First-principles data

[rev-vdW-DF2] CNH* dissociation to CN* + H* over the hexagonal MoSi2(10-11) surface with Si termination: length of the breaking N-H bond in the transition state = 1.52 Å, rigid-slab imaginary frequency at the first-order saddle point, given as a positive number = 1247 1/cm, Bader charge on the adsorbate in the transition state (net) = -2.38 e, E_ZPE(TS) − E_ZPE(IS) = -0.22 eV
[rev-vdW-DF2] NH* + O* → OH* + N* on the mixed aluminum–iridium-terminated (110) surface of IrAl: length of the breaking N-H bond in the transition state = 1.44 Å, d_TS(H-O), forming bond = 1.18 Å, rigid-slab imaginary frequency at the first-order saddle point, given as a positive number = 1306 1/cm, Bader charge on the adsorbate in the transition state (net) = -2.14 e, E_ZPE(TS) − E_ZPE(IS) = -0.13 eV
[rev-vdW-DF2] *N2H4 → *NH2NH + *H on CH2CHCH2*-precovered Rh(111), 3.0 CH2CHCH2* nm⁻², 1.01 nm² cell: length of the breaking N-H bond in the transition state = 1.51 Å, rigid-slab imaginary frequency at the first-order saddle point, given as a positive number = 840 1/cm, Bader charge on the adsorbate in the transition state (net) = -0.04 e, E_ZPE(TS) − E_ZPE(IS) = -0.22 eV
[rev-vdW-DF2] loss of one H atom from adsorbed NH2N to the Ru(10-15) surface, leaving NHN* and H*: length of the breaking N-H bond in the transition state = 1.41 Å, rigid-slab imaginary frequency at the first-order saddle point, given as a positive number = 1216 1/cm, Bader charge on the adsorbate in the transition state (net) = -0.80 e, E_ZPE(TS) − E_ZPE(IS) = -0.18 eV
[rev-vdW-DF2] *NH3 + *F → *NH2 + *HF on the mixed N/Ti-terminated TiN(100) surface (remark: freeing the products takes more than this barrier; a reactant or product has no intact minimum): length of the breaking N-H bond in the transition state = 3.71 Å, d_TS(H-F), forming bond = 0.95 Å, rigid-slab imaginary frequency at the first-order saddle point, given as a positive number = 296 1/cm, Bader charge on the adsorbate in the transition state (net) = -0.58 e, E_ZPE(TS) − E_ZPE(IS) = -0.13 eV
[rev-vdW-DF2] reaction Hf(N(CH3)2)(NH2)* → Hf(HN(CH3)2)(NH)* on Hf/N-terminated HfN(100) (remark: the program warned about an electronic state): length of the breaking N-H bond in the transition state = 1.33 Å, d_TS(N-H), forming bond = 1.37 Å, rigid-slab imaginary frequency at the first-order saddle point, given as a positive number = 1428 1/cm, Bader charge on the adsorbate in the transition state (net) = -0.16 e, E_ZPE(TS) − E_ZPE(IS) = -0.12 eV
[rev-vdW-DF2] *NH2 + *O → *NH + *OH on Cu(111): length of the breaking N-H bond in the transition state = 1.33 Å, d_TS(H-O), forming bond = 1.22 Å, rigid-slab imaginary frequency at the first-order saddle point, given as a positive number = 1410 1/cm, Bader charge on the adsorbate in the transition state (net) = -1.34 e, E_ZPE(TS) − E_ZPE(IS) = -0.16 eV
[rev-vdW-DF2] the reaction CH2CNH* → CH2CN* + H* on Si-terminated CoSi2(111): length of the breaking N-H bond in the transition state = 1.52 Å, rigid-slab imaginary frequency at the first-order saddle point, given as a positive number = 1292 1/cm, Bader charge on the adsorbate in the transition state (net) = -2.01 e, E_ZPE(TS) − E_ZPE(IS) = -0.18 eV